Simulation summary

When Mg3Ge2H6Cl8 in P-3 is calculated with r2SCAN+rVV10, the E_f is -1.2 eV per atom.